crystal	symmetry	system	experiment	functional	result
Ca2FeReO6	P21/c	(010) facet, 5.5-Å-thick slab	-	DFT-r2SCAN	maximum local spin moment 3.434 μB
CuAsO2	P-1	free-standing 2D crystal, 1 ML	-	HSE06+D3(BJ)	theoretical energy gap 3.07 eV
VCu2	P6/mmm	-	-	SevenNet-0 (machine-learned potential)	ΔEf 0.05 eV atom⁻¹
NaCaCrH6	F-43m	-	-	DSH	theoretical widest DOS gap near the Fermi level EF 5.310 eV; theoretical energy gap between occupied and unoccupied states 5.310 eV; maximum local spin moment 2.392 μB
NiCuAl2	Fm-3m	Au substituting for Cu, 1 in 8	-	DFT-PBEsol	near-Fermi-level density of states (DOS, window half-width ≈ 0.4 eV) 0.239 states/eV per atom
Mg3Zn9Al2	Immm	(001) surface, 11.7 Å film	-	DFT-HSE06	near-Fermi-level density of states (DOS, window half-width ≈ 0.2 eV) 0.287 states/eV per atom
wurtz-stannite AgCd2GaS4	-	-	optical gap = 2.15 eV (orthorhombic, 300 K)	DFT-HSE06	theoretical widest DOS gap near the Fermi level EF 2.220 eV; theoretical energy gap between occupied and unoccupied states 2.220 eV
Co2B (dicobalt boride)	I4/mcm	-	saturation moment per atom = 0.507 μB (printed per 3d atom)	DFT-r2SCAN	magnetic moment 0.87 μ_B/atom